InGaZnO4 (P2/m), W on In's site next to a vacancy of Ga, Ga and Zn ordered in rows, charge +1, spin 1/2, on the In site with 6 O at a mean 2.19 Å, about C1 symmetry, nucleus: Ga with 5 O at 1.81 to 2.15 Å, 2.15 Å from the atom with the most spin | r2SCAN on HSE06 geometries (remark: not fully relaxed) | nuclear quadrupole coupling constant (NQCC) of gallium-69 -17.1 MHz | net unpaired spin inside the atomic Voronoi polyhedron -0.007 electrons
H/Si(111) at a coverage of one H on every top-layer Si atom, etch step (*Si)SiH2(OH) + HCl(g) → *SiH + SiH2Cl(OH)(g) (HCl breaking the last Si-Si back bond), 1.15 nm² cell | transition-state theory on HSE06-D3(BJ)//r2SCAN+rVV10 with a ωB97M-V cluster correction (remark: r2SCAN+rVV10 missed its lab check on barriers) | log10(r/s⁻¹) for barrier crossing per vacant site from the gas at 1 Torr and 25 °C -19.8 | log10(r/s⁻¹) for barrier crossing per vacant site from the gas at 1 Torr and 250 °C -10.4 | log10(r/s⁻¹) for barrier crossing per vacant site from the gas at 1 Torr and 600 °C -5.3 | log10(k/s⁻¹) for barrier crossing from the adsorbed state at 25 °C -14.7 | log10(k/s⁻¹) for barrier crossing from the adsorbed state at 250 °C -3.4 | log10(k/s⁻¹) for barrier crossing from the adsorbed state at 600 °C 2.6
gaseous InEt⁻, doublet, anion of: ethylindium | ωB97X-D3(BJ) (remark: more diffuse functions might bind the anion more) | centre-to-ligand In–C distance 2.281 Å
Cu_Ta in a-Ta75Si25, mean over sites | RPBE on r2SCAN geometries (remark: not checked against measurements; a learned potential made the glass) | substitutional defect formation energy (bulk Cu and bulk Ta reservoirs) 0.44 eV
Zn-doped InAs (F-43m, 2.8×10²⁰ cm⁻³, 1.56% of In sites substituted), periodic array of neutral dopants, at the undoped r2SCAN+rVV10 lattice | r2SCAN meta-GGA (remark: the same calculation in HSE06 missed its lab check) | change in conductivity effective mass on including SOC (pristine host, rigid-band model, same hole density) 21 %
gaseous NbOCl2⁺, singlet, cation of: dichlorooxoniobium | ωB97X-D3(BJ) | net Hirshfeld charge on the Nb atom 1.22 e | net Hirshfeld charge on the O atom -0.23 e | q_Hirshfeld per Cl atom 0.01 e
amorphous In-Ga-Zn oxide (In:Ga:Zn = 1:3:2), O atom (bonded to 2 In and 1 Ga; 2.91 Å from the defect) at interstitial H (charge +1; as a hydroxyl; nearest metals Ga at 2.4 Å, In at 2.7 Å, In at 2.7 Å, Ga at 3.0 Å and Zn at 3.3 Å) | r2SCAN meta-GGA (remark: such values missed their lab check; a learned potential made the glass) | ¹⁷O quadrupolar coupling constant C_Q 5.02 MHz | EFG asymmetry parameter η 0.20
bixbyite In2O3 (Ia-3), Al_In, on the In site with 6 O neighbours at a mean 2.19 Å, net spin 1 μB at charge +1 and 0 μB at charge 0, in a metastable form at charge 0 | HSE06 hybrid DFT (remark: from an extrapolated curve; such values missed their lab check) | energy released on relaxing charge state +1 from the equilibrium geometry of charge state 0 to its own 0.94 eV | HR factor, q = +1, starting at the q = 0 geometry 24
initially unpassivated copper (111) surface with iodine adsorbed to an areal density of 9.1 atoms/nm², reaction I(g) → I(surface), 0.66 nm² cell | r2SCAN+rVV10 (remark: this method missed its lab check; a rebuilt layer, which a real surface needn't reach) | average reaction energy from zero to this coverage -2.38 eV
gaseous TiEtCl3, name: trichloro(ethyl)titanium | PBE0-D3(BJ)//ωB97X-D3(BJ) (remark: not checked against measurements) | vertical ionisation energy (VIE) 9.94 eV | ionization energy (adiabatic) 9.13 eV | VEA 1.67 eV | adiabatic electron affinity (AEA) 2.18 eV | anion vertical electron detachment energy (VEDE) 2.59 eV
clean (100)-oriented TiN surface, reaction HfCl4 → HfCl3* + Cl*, 1.16 nm² cell | r2SCAN+rVV10 | Bader charge of the reacting Ti atom at the transition state 1.75 e | Bader charge of the reacting N atom at the transition state -1.92 e | Bader charge of the reacting Hf atom at the transition state 2.10 e | Bader charge of the reacting Cl atom at the transition state -0.73 e
t-ZrO2 (101) slab in vacuum (P42/nmc, 2 cation layers), indexed on a 3.6 × 3.6 × 5.2 Å cell, bare | r2SCAN+rVV10 (remark: not checked against measurements) | layer-averaged cation Bader charge (cation layer 1 from the surface, mean of top and bottom) 2.67 e
gaseous SiMe3 | ωB97M-V//PBE0-D3(BJ) | spin multiplicity of the ground state 2
C + F system (two neutral atoms in free space), lowest electronic state found, the interaction energy over the bare nuclei's repulsion | scalar-relativistic r2SCAN (remark: not checked against measurements) | screening function at an interatomic distance of 0.05 Å 0.718 | screening function at an interatomic distance of 0.07 Å 0.644 | screening function at an interatomic distance of 0.1 Å 0.551 | screening function at an interatomic distance of 0.125 Å 0.485 | screening function at an interatomic distance of 0.15 Å 0.427 | screening function at an interatomic distance of 0.2 Å 0.335
sphalerite-structure AlN:(Ca,V) with 16.7 at.% Ca and 8.33 at.% V relative to all cations, stress-free, one quasi-random Al36Ca8V4N48 cell | HSE06 on r2SCAN+rVV10 geometries (remark: this method missed its lab check; a structure has almost no gap, so the k-mesh may be too coarse) | computed bandgap energy (counting any defect levels) 0.62 eV
elementary step Al(N(CH3)2)Cl2* → N(CH3)2* + AlCl2* on Al3Ti(110) with Al termination | r2SCAN+rVV10//rev-vdW-DF2 (remark: this method puts whole depositions too far uphill) | Δ_rE for separately adsorbed species 0.37 eV
Os2Al3 (I4/mmm), stoichiometric crystal | PBEsol + transition-state theory with r2SCAN vibrations (remark: the same calculation in r2SCAN missed its lab check on diffusion in compounds; uses lower magnetic states in which it wasn't relaxed; a lower path may exist) | E_a(Al, ⊥ c, 300 °C) for net transport, non-tracer 3.26 eV | lg(D_⊥c/(cm²/s)) of Al, net-transport non-tracer diffusivity, T = 100 °C -45.4 | lg(D_⊥c/(cm²/s)) of Al, net-transport non-tracer diffusivity, T = 300 °C -30.0 | lg(D_⊥c/(cm²/s)) of Al, net-transport non-tracer diffusivity, T = 400 °C -25.7
Mn + Rh system (two neutral atoms in free space), lowest electronic state found, head-on collision, by centre-of-mass energy | scalar-relativistic r2SCAN (remark: not checked against measurements) | minimum interatomic separation R_min in a collision at 1 eV 1.663 Å | minimum interatomic separation R_min in a collision at 3 eV 1.584 Å | minimum interatomic separation R_min in a collision at 10 eV 1.432 Å | minimum interatomic separation R_min in a collision at 30 eV 1.239 Å | minimum interatomic separation R_min in a collision at 100 eV 1.012 Å | minimum interatomic separation R_min in a collision at 300 eV 0.802 Å
the gas-phase dissociative electron attachment e⁻ + GeH2Me → GeH2 + CH3⁻ | r2SCAN-D4//ωB97X-D3(BJ) (remark: not checked against measurements) | thermochemical threshold at 0 K 2.32 eV
monoclinic HfO2(-111) fluorinated to 18.3 F atoms/nm², C atom (bonded to 2 H, O and C) of intact adsorbed EtOH, coverage 0.76 per nm² | HSE06 ΔSCF on r2SCAN+rVV10 geometries (remark: its lab check passed, but had no case like this; the surface is metastable, as it has a lower form; a bond of the surface opens) | binding energy E_b of the carbon 1s level with respect to the vacuum level of the surface without adsorbates (calibrated to one measured line) 292.97 eV
the reaction Ru(EtCp)2* → Ru(EtCp)* + (EtCp)* on Ru(10-15) precovered with 1.2 (EtCp) per nm², 1.69 nm² cell | harmonic transition-state theory on optB88-vdW//rev-vdW-DF2 (remark: the same calculation in rev-vdW-DF2 missed its lab check on clean surfaces' barriers; an adsorbed state may be short-lived; may be too fast, as any rise to the separated fragments isn't counted) | log₁₀ of the forward rate constant k_f (s⁻¹) at 200 °C 12.2 | log₁₀ of the forward rate constant k_f (s⁻¹) at 300 °C 12.3 | log₁₀ of the forward rate constant k_f (s⁻¹) at 400 °C 12.4
rearranged model of amorphous SiO2 with OH termination in which fluorine replaces 1.4 OH groups per square nanometer, reaction OH(surface) + 1/2 F2(g) → F(surface) + 1/2 O2(g) + 1/2 H2(g), 1.45 nm² cell | HSE06//r2SCAN+rVV10 (remark: not checked against measurements; one patch of a glass that a learned potential made) | average reaction energy from zero to this coverage -0.67 eV
HfZrO4 (Pc), La_Zr, polar orthorhombic phase, Hf and Zr in alternate (001) planes, charge +1, spin 1, about C1 symmetry | HSE06 hybrid DFT (remark: a lower, rearranged state exists; the defect's images may have set the spin's place) | net spin magnetization summed over all Hf sites -0.02 electrons | net spin magnetization summed over all La sites 0.04 electrons | net spin magnetization summed over all O sites 2.02 electrons | net spin magnetization summed over all Zr sites -0.05 electrons
Rh(211) with adsorbed SiHF3 | detailed balance with unit sticking on r2SCAN+rVV10//rev-vdW-DF2 (remark: the same calculation in rev-vdW-DF2 missed its lab check on binding energies; some starts fell apart, so it may be short-lived; the slab's lower magnetic state isn't used) | log10 k_des (s⁻¹) at 200 °C 11.7 | log10 k_des (s⁻¹) at 300 °C 12.1 | log10 k_des (s⁻¹) at 400 °C 12.5